DFT results

Calculations on the first transition state for Sc–O bond cleavage in ScF2(H2O)-OSc(OH)2(H2O) (Sc2O3 cluster model) by H3PO4 in water (3 further explicit waters, etchant at 1 mol/L, a path on which the metal first binds the new group; at this point: Sc-O forms) with B3LYP-D4/C-PCM yield a Sc(central)–O(leaving) bond length of 2.053 Å, an imaginary frequency magnitude of 82 cm⁻¹, an incipient Sc–O bond length of 3.041 Å and a ∠(incoming group···central atom–leaving group) of 78 °.